Simulation summary

HSE gives N on O's site next to S on O's site in monoclinic HfO2 (P21/c) (charge 0, spin 1/2, on the O site with 4 Hf at a mean 2.20 Å and the O site with 3 Hf at a mean 2.08 Å, about C1 symmetry, nucleus: Hf with 6 O at 2.04 to 2.27 Å and 1 S at 2.43 Å, 4.15 Å from the atom with the most spin) (remark: this charge is never the stable one; the isotropic part lacks core polarization) an isotropic ¹⁷⁷Hf hyperfine coupling a of 15.7 MHz and an axial ¹⁷⁷Hf hyperfine coupling b (A∥ = a + 2b) of 1.75 MHz.